harmonic transition-state theory on RPBE//rev-vdW-DF2 run on MoH2* + H* → MoH* + H2* on Mo(321) (remark: only an estimate, as no saddle converged) finished: log10 of the forward rate coefficient in s⁻¹ per surface site at 200 °C, for unit coverages of the reactants = 2.2, log10 of the forward rate coefficient in s⁻¹ per surface site at 300 °C, for unit coverages of the reactants = 4.3, log10 of the forward rate coefficient in s⁻¹ per surface site at 400 °C, for unit coverages of the reactants = 5.9, log10 k_b (s⁻¹ per site, unit coverages) at 300 °C = 12.1
harmonic transition-state theory on optB88-vdW//rev-vdW-DF2 run on cyclo[C(CHC)CHCHCHCH]* → CHCHCHCHCCHC* on Ru(10-11) (remark: the same calculation in rev-vdW-DF2 missed its lab check on barriers) finished: log10 k_f(200 °C) in s⁻¹ = 4.1, log10 k_f(300 °C) in s⁻¹ = 5.6, log10 k_f(400 °C) in s⁻¹ = 6.7, log10 k_r (s⁻¹) for the reverse reaction at 300 °C = 6.7
harmonic transition-state theory on r²SCAN+rVV10//rev-vdW-DF2 run on reaction of adsorbed RhCl with adsorbed H to give adsorbed Rh and adsorbed HCl on the (211) surface of rhodium (remark: the same calculation in rev-vdW-DF2 missed its lab check on barriers; freeing the products takes more than this barrier; only an estimate, as no saddle converged; the slab's lower magnetic state isn't used; a reactant or product has no intact minimum) finished: log10 of the forward rate coefficient in s⁻¹ per surface site at 200 °C, for unit coverages of the reactants = -8.3, log10 of the forward rate coefficient in s⁻¹ per surface site at 300 °C, for unit coverages of the reactants = -4.4, log10 of the forward rate coefficient in s⁻¹ per surface site at 400 °C, for unit coverages of the reactants = -1.7
harmonic transition-state theory on rev-vdW-DF2 run on Si2H6(ads) → 2 SiH3(ads) on NbSi2(10-12) with Si termination (remark: this method missed its lab check on barriers; it probably has a faster way to split; the saddle is mainly another motion than the bond's breaking) finished: log10 k_f(200 °C) in s⁻¹ = 10.1, log10 k_f(300 °C) in s⁻¹ = 10.5, log10 k_f(400 °C) in s⁻¹ = 10.8, log10 k_b (s⁻¹ per site, unit coverages) at 300 °C = 3.3, log10 of the reaction probability per incident gas molecule at 300 °C = 0.0